When a Ba<sub>3</sub>SnP<sub>3</sub>(001) slab (No. 14) (terminated by Ba over Ba and Sn, from the bulk band edges) is calculated with r²SCAN+rVV10, the electron affinity is 1.8 eV.

We ran HSE06 hybrid DFT on the (010) facet of Ag2TeSeS2 (Cc) (S-terminated, with Ag beneath, from the bulk band edges) and found that its electron affinity is 4.1 eV.

We ran r2SCAN meta-GGA on a Tb<sub>3</sub>Ru<sub>2</sub>Ge<sub>3</sub>(001) slab (No. 63) (terminated by TbGe over Tb) and found that its WF is 3.3 eV.

We ran DD-RSH-CAM on interstitial H in ScNbO4 (Pnc2) and found that its (+/0) CTL above the VBM is 4.71 eV and its (+/0) CTL below the CBM is 1.20 eV.

We ran HSE06 hybrid DFT on a MgNb<sub>2</sub>O<sub>4</sub>(110) slab (No. 57) (terminated by 2 Nb over 3 O, from the bulk band edges) and found that its E<sub>vac</sub> − E<sub>VBM</sub> is 4.5 eV.

When an Ir<sub>2</sub>NiSi(101) slab (No. 140) (terminated by Ir over NiSi) is calculated with r2SCAN meta-GGA, the Ir surface-atom displacement along the outward normal, referenced to the slab center is -0.15 Å.

When a random alloy of Nb3Te0.25Ga0.75 (Pm-3n) is calculated with r2SCAN meta-GGA, the mean atomic volume is 18 Å3/atom.

When Al on Ge's site in MgGeN2 (I-42d) is calculated with r²SCAN with HSE06 band edges (remark: further charges may be stable), the no. of unpaired electrons for defect charge 0 is 1 and the no. of unpaired electrons for defect charge -1 is 0.00.

We ran r²SCAN+rVV10 on Zr<sub>3</sub>TaS<sub>8</sub> (No. 166) and found that its computed band gap of the monolayer is 0.00 eV.

When a sulfur interstitial in Ga<sub>4</sub>SnS<sub>7</sub> (No. 7) is calculated with r²SCAN with HSE06 band edges (remark: further charges may be stable), the (2+/0) CTL above the VBM is 1.05 eV, the (2+/0) CTL below the CBM is 2.19 eV, the (0/-) CTL above the VBM is 2.13 eV, the (0/-) CTL below the CBM is 1.12 eV, the (-/2-) CTL above the VBM is 2.22 eV and the (-/2-) CTL below the CBM is 1.02 eV.

We ran DD-RSH-CAM on substitutional bromine in cubic diamond (C) and found that its zero-phonon line (ZPL) for hole capture at q = 0 is 3.21 eV, its relaxation energy for hole capture in charge state 0 is 0.60 eV, its average vibrational quantum for hole capture by a center of charge 0 is 78 meV, its lower bound on the Huang–Rhys factor S for hole capture in charge state 0 is 7.7, its classical hole capture barrier (q = 0) is 2.82 eV and its PL peak position for radiative hole capture by the 0 charge state is 2.60 eV.

When a missing lutetium atom in Na<sub>2</sub>LuMoO<sub>4</sub>(PO<sub>4</sub>) (No. 73) is calculated with r²SCAN with HSE06 band edges (remark: further charges may be stable), the no. of unpaired electrons for defect charge +2 is 1, the no. of unpaired electrons for defect charge +1 is 2, the no. of unpaired electrons for defect charge -2 is 1 and the no. of unpaired electrons for defect charge -3 is 0.00.

We ran r²SCAN with HSE06 band edges on substitutional carbon on the oxygen site in B<sub>2</sub>O<sub>3</sub>-II (8b (0.21, 0.13, 0.35)) (remark: further charges may be stable) and found that its (0/-) CTL above the VBM is 3.63 eV, its (0/-) CTL below the CBM is 7.00 eV, its (-/2-) CTL above the VBM is 6.80 eV and its (-/2-) CTL below the CBM is 3.84 eV.

We ran PBE0 on the magnesium-tantalum pair (Mg<sub>Zr</sub>–Ta<sub>Zr</sub>) in baddeleyite (ZrO<sub>2</sub>) (remark: the host may rearrange around Mg_Zr–Ta_Zr(+2); the host may rearrange around Mg_Zr–Ta_Zr(+1)) and found that its (2+/+) CTL above the VBM is 0.96 eV.

We ran r2SCAN meta-GGA on SrWON2 (P1) and found that its mean atomic volume is 13 Å3/atom.

We ran r2SCAN meta-GGA on a neutral missing titanium atom in Ti<sub>9</sub>Se<sub>2</sub> (No. 55) (4g (0.22, 0.21, 0), titanium-rich growth) and found that its E<sub>f</sub> (unrelaxed) is 1.82 eV and its change in net magnetic moment is 0.1 Bohr magnetons.

We ran r²SCAN+rVV10 on a C<sub>12</sub>H<sub>24</sub>MgO<sub>2</sub>(010) slab (No. 2) (terminated by H (out of H<sub>2</sub>C) over H (out of 4 H), H, half a plane of C, half a plane of C, 3 H (out of 4 H), H, HC (out of H<sub>2</sub>C) and H<sub>2</sub>C) and found that its surface energy σ is 0.1 J m⁻².

When an ordered Hg<sub>0.5</sub>Cd<sub>0.5</sub>Te(30-1) slab (No. 8) (terminated by HgCdTe<sub>2</sub> over HgCdTe<sub>2</sub>, from the bulk band edges) is calculated with r²SCAN+rVV10, the E<sub>vac</sub> − E<sub>VBM</sub> is 5.2 eV.

When a hydrogen interstitial in haidingerite (CaHAsO<sub>4</sub>·H<sub>2</sub>O) (under the most favorable growth conditions for the defect) is calculated with r²SCAN+rVV10 with HSE06 band edges, the defect formation energy at the valence band maximum (q = +1) is -2.79 eV and the defect formation energy at the valence band maximum (q = -1) is 5.68 eV.

We ran r2SCAN meta-GGA on a random alloy of SrHf0.25Zr0.75O3 (I4/mcm) (remark: The cell didn't keep the structure that is given, since the atoms of one kind of site moved 0.36 Å together, so its values are those of a distorted form) and found that its avg. interatomic distance for bonded Hf–O pairs is 2.08 Å and its avg. interatomic distance for bonded Zr–O pairs is 2.10 Å.

When a missing aluminum atom in ordered Ga<sub>0.5</sub>Al<sub>1.5</sub>O<sub>3</sub> (No. 2) (2i site at (0.32, 0.08, 0.68), under the growth conditions most favorable for the defect) is calculated with r²SCAN with HSE06 band edges, the defect formation energy with E<sub>F</sub> halfway between the VBM and CBM is 3.83 eV.

We ran r2SCAN meta-GGA on a Sc<sub>4</sub>CON<sub>2</sub>(101) slab (No. 139) (terminated by ScO over ScN) and found that its WF is 1.4 eV.

When substitutional nitrogen on the oxygen site in Nd(SO<sub>4</sub>)(OH) (No. 14) (atomic position 4e: 0.2, 0.07, 0.95) is calculated with r²SCAN with HSE06 band edges, the zero-phonon line energy E<sub>ZPL</sub> for capture of an electron by the defect with charge 0 is 4.56 eV, the d<sub>FC</sub> (electron capture, initial charge state 0) is 1.40 eV, the average phonon energy ⟨ħω⟩ for electron trapping at a defect of charge 0 is 85 meV, the Huang–Rhys factor S (lower bound, electron capture, q = 0) is 16.4, the classical activation energy for non-radiative electron capture by a centre of charge 0 is 1.79 eV and the free-to-bound emission peak (radiative electron capture, initial q = 0) is 3.16 eV.

We ran HSE06 hybrid DFT on the vacancy-hydrogen pair (v<sub>Ga</sub>–H<sub>i</sub>) in monoclinic Ga<sub>2</sub>O<sub>3</sub> (remark: the host may rearrange around v_Ga–H_i(+1); v_Ga–H_i can rearrange into a lower defect) and found that its net spin moment at charge +1 is 1 Bohr magnetons.

When the (010) surface of Zn3V4(PO4)6 (P-1) (ending in O (out of VO3) over VO2 (out of VO3) and P, from the bulk band edges) is calculated with HSE06 hybrid DFT, the electron affinity is 3.9 eV.

When substitutional tin on the antimony site in Zr<sub>2</sub>Pt<sub>2</sub>GaSb (No. 122) (under the most favorable growth conditions for the defect) is calculated with r²SCAN with HSE06 band edges, the defect formation energy with E<sub>F</sub> halfway between the VBM and CBM is 0.03 eV.

We ran r2SCAN meta-GGA on the (201) surface of Zr4N5 (C2/m) (ending in N over ZrN) and found that its half the trace of the surface stress tensor (tensile positive) is 1.6 N/m.

We ran r2SCAN meta-GGA on Au migration by the vacancy mechanism in Ir (Fm-3m) (fcc, on Ir's site, paired with a vacancy of Ir) and found that its migration barrier in all three dimensions is 2.74 eV, its energy of the highest-lying transition state in which the impurity atom moves is 1.27 eV, its E<sub>a</sub> for diffusion is 4.01 eV, its vacancy formation energy is 1.58 eV and its binding energy of the solute-vacancy pair (positive when bound) is 0.31 eV.

When a BiCuPdS<sub>3</sub>(010) slab (No. 19) (terminated by BiCuPdS<sub>3</sub> over BiCuPdS<sub>3</sub>, pattern: 1 of 2 that end so) is calculated with r2SCAN meta-GGA, the offset of the empty surface band minimum below the bulk CBM is 0.11 eV and the half the trace of the surface stress tensor (tensile positive) is 1.2 N/m.

We ran r2SCAN meta-GGA on an Ag<sub>2</sub>Cr<sub>2</sub>GeS<sub>6</sub>(010) slab (No. 12) (terminated by half a plane of GeS<sub>2</sub> over AgCr) and found that its S surface-atom displacement along the outward normal, referenced to the slab center is 0.24 Å and its Ge surface-atom displacement along the outward normal, referenced to the slab center is -0.42 Å.

We ran r²SCAN with HSE06 band edges on a hydrogen interstitial in wurtz-stannite Li<sub>2</sub>CdSiS<sub>4</sub> and found that its (+/-) CTL above the VBM is 2.55 eV and its (+/-) CTL below the CBM is 1.32 eV.

When a VAuGa(101) slab (No. 129) (terminated by Ga over V) is calculated with r2SCAN meta-GGA, the magnetic moment within the atomic spheres of the uppermost V atoms is 2.14 Bohr magnetons.